| Formula | System | Functional | Remark | Hf 4f7/2 core-level binding energy (CLBE, from the surface's pre-adsorption vacuum level, aligned to one measured peak) [eV] |
|---|---|---|---|---|
| am-HfO2 with a surface F concentration of 6.7 at./nm² | surface Hf atom (bonded to 3 O and 3 F, and to O of the adsorbate; 2.7 Å below the adsorbate-free surface's top heavy atom) beside intact adsorbed EtOH, at a coverage of 0.84/nm² | HSE06 ΔSCF on r²SCAN+rVV10 geometries | its lab check passed, but had no case like this; one small patch, and a learned potential made the glass; the surface is metastable, as it has a lower form; its calibration, in a metal, may not carry over; a bond of the surface opens; less sure for a transition metal in a compound | 22.60 |